Computed values

Ba3Lu4O9 (space group R32, rhombohedral) (under biaxial strain of +2% in the (0001) plane) was studied in PBEsol (remark: doubtful: two programs disagree under PBEsol), where its energy relative to the unstrained cell equals 10.15 meV/atom.
In3NAs2 (space group P3m1, trigonal) (under biaxial strain of +1% in the (10-10) plane) was studied in PBEsol, where its volume equals 23.8 Å³ per atom.
VFeCoSi (space group F-43m, cubic) was studied in BEEF-vdW, where its density of states within about 0.2 eV of the Fermi level equals 0.488 states/eV per atom, its mean Fermi velocity equals 1.890 10⁵ m/s, its spin polarisation near the Fermi level equals 85.89 % and its largest spin moment on one atom equals 1.089 μB.
Within PBEsol, Li2O (space group P42/mnm) (+2% biaxial strain in the (001) plane) is found to have a lattice constant a of 4.374 Å, a lattice constant c of 3.042 Å, a density of 1.705 g/cm³, a mean distance to the nearest neighbour of 1.917 Å, a shortest distance from O to its first shell of neighbours of 1.917 Å and a longest distance from O to its first shell of neighbours of 1.926 Å. Experiment gives unstrained Li2O (CaF2 type, Fm-3m) a density of 2.013 g/cm³.
LaRu2Ga2C (space group P4/mmm) was studied in PBEsol (remark: without LO-TO splitting), where its top optical phonon equals 491 cm⁻¹.
Within HSE06, Sn4HgPbS2Te4 (space group Cm, monoclinic) is found to have a calculated band gap of 0.52 eV.
Within optB88-vdW, MgZnAl (space group Cmcm, orthorhombic) (remark: doubtful: it includes the strain energy of another functional's geometry) is found to have an energy of formation of -0.02 eV per atom.
BaSr2Zn (space group I4/mmm, tetragonal) was studied in PBEsol, where its density of states within about 0.4 eV of the Fermi level equals 1.010 states/eV per atom, its shear modulus (Hill average) equals 11.52 GPa, its Young's modulus (Hill average) equals 27.97 GPa, its highest zone-centre vibration of the computed cell equals 110.3 cm⁻¹, its energy of mixing from Sr3Zn and Ba3Zn in the P4/mmm structure equals -8.776 meV/atom and its Poisson's ratio (Hill average) equals 0.214.
PdAl (space group R-3m) was studied in LDA, where its density of states within about 0.4 eV of the Fermi level equals 0.317 states/eV per atom.
Within HISS, HfRhIrSn (space group F-43m, cubic) is found to have a calculated band gap of 0.00 eV.
Within HSE06, K2PdS2 (space group Cmc2_1, orthorhombic) is found to have a calculated band gap of 2.30 eV.
RbNa2BiBr6 (space group R3, rhombohedral) was studied in r2SCAN+D3(BJ)-ATM, where its calculated smallest direct gap equals 4.069 eV.